Calculated properties

compound  symmetry  system  method  remark  result
wurtzite GaN  -  complex formed by S replacing N and a H interstitial, charge 0, Cs symmetry, local vibrational mode: the highest of 3, mainly a stretch of Ga-H  PBEsol at r²SCAN's lattice  -  harmonic vibrational frequency 1802 cm^-1
Al3Sc  Pm-3m  I interstitial, most stable site, I takes a site of Al and pushes that atom out, I next to 10 Al and 4 Sc, host Al displaced off the lattice sites  r²SCAN  -  I LVM energy (lowest of 3 modes, fixed host) 13 meV; I LVM energy (middle of 3 modes, fixed host) 14 meV; highest vibrational mode energy ħω of I (host atoms fixed) 14 meV
V  Im-3m  one oxygen atom captured by a single vacancy, vacancies in thermal equilibrium, H2O and H2 partial pressures of 1 bar each, neglecting compound formation  r²SCAN  not checked against measurements; run without spin, though r2SCAN would give the crystal moments; beyond the dilute limit, so only a formal value  log₁₀ solubility of O (O/host atomic ratio) at 100 °C 2.0; log₁₀ solubility of O (O/host atomic ratio) at 400 °C 0.5; log₁₀ solubility of O (O/host atomic ratio) at 800 °C -0.1
reaction CCCC* → 2 C2* on Al-terminated θ-CuAl2(001)  -  -  harmonic transition-state theory on RPBE//rev-vdW-DF2  the surface itself rearranges  decadic logarithm of the forward rate coefficient in s⁻¹ at 200 °C -0.7; decadic logarithm of the forward rate coefficient in s⁻¹ at 300 °C 1.8; decadic logarithm of the forward rate coefficient in s⁻¹ at 400 °C 3.5; log10 of the reverse rate constant in s⁻¹ at 300 °C, per site at unit coverages 3.7